Calculated properties

ordered Sn0.125Ge0.25Si0.625 [I-42m]
functional: HSE
formation energy: 0.06 eV/atom

AgLiCl2 [P-4m2]
functional: GGA-PBEsol
formation energy: -1.14 eV/atom

ordered Sc0.5In0.25Ga0.25N [R3m]
functional: MACE-MPA-0 (machine-learned potential)
formation energy: -0.89 eV/atom

Nb3LiO8 [C2/c]
functional: rev-vdW-DF2
remark: doubtful: it includes the strain energy of another functional's geometry
formation energy: -2.69 eV/atom